Simulation summary

When BaI2 [P-62m] is calculated with HSE, the calculated electronic band gap is 4.0 eV. We ran PBEsol+DMFT on L12 TiIr₃ (10 GPa) and found that its calculated electronic band gap is 0.0 eV.